We ran hybrid DFT (HSE06) on Tc on Zr's site in monoclinic ZrO2 (P21/c) (charge -3, spin 1, about C1 symmetry, nucleus: O with 3 Zr at 2.06 to 2.16 Å, 2.96 Å from the atom with the most spin) (remark: this charge is never the stable one; the ground state is unsure) and found that its ¹⁷O A-tensor eigenvalue of smallest magnitude is -10.3 MHz, its ¹⁷O A-tensor eigenvalue of intermediate magnitude is -10.3 MHz, its largest-magnitude principal value of the ¹⁷O hyperfine tensor is -16.4 MHz and its core-polarization contribution to the ¹⁷O isotropic hyperfine coupling constant is 1.31 MHz.

We ran hybrid DFT (HSE06) on a pair made of a Zr-for-Hf substitution and a Ta-for-Hf substitution (ZrHf–TaHf) in Hf1 O2 (Pca21) (charge -1, spin 1, about C1 symmetry, nucleus: O with 2 Hf at 2.03 to 2.10 Å and 1 Zr at 2.16 Å, 3.56 Å from the atom with the most spin) (remark: the electron may be partly the host's own) and found that its ¹⁷O A-tensor eigenvalue of smallest magnitude is -4.28 MHz, its ¹⁷O A-tensor eigenvalue of intermediate magnitude is -4.43 MHz, its largest-magnitude principal value of the ¹⁷O hyperfine tensor is -8.05 MHz and its core-polarization contribution to the ¹⁷O isotropic hyperfine coupling constant is 0.81 MHz.

We ran hybrid DFT (HSE06) on N on O's site next to interstitial H in theta-Al2O3 (C2/m) (charge -1, spin 1/2, on the O site with 3 Al at a mean 1.83 Å, about Cs symmetry, nucleus: O with 3 Al at 1.78 Å, 2.93 Å from the atom with the most spin) (remark: this charge is never the stable one) and found that its ¹⁷O A-tensor eigenvalue of smallest magnitude is -116 MHz, its ¹⁷O A-tensor eigenvalue of intermediate magnitude is -117 MHz, its largest-magnitude principal value of the ¹⁷O hyperfine tensor is -143 MHz and its core-polarization contribution to the ¹⁷O isotropic hyperfine coupling constant is 4.90 MHz.

When Al on Ge's site next to Ga on Ge's site in rutile GeO2 (P42/mnm) (charge -1, spin 1/2, about Cs symmetry, nucleus: O with 2 Ge at 1.86 to 1.88 Å and 1 Al at 1.88 Å, 2.6 Å from the atom with the most spin, mean of 2 alike) is calculated with hybrid DFT (HSE06), the ¹⁷O A-tensor eigenvalue of smallest magnitude is 1.34 MHz, the ¹⁷O A-tensor eigenvalue of intermediate magnitude is 1.45 MHz, the largest-magnitude principal value of the ¹⁷O hyperfine tensor is -15.5 MHz and the core-polarization contribution to the ¹⁷O isotropic hyperfine coupling constant is 4.45 MHz.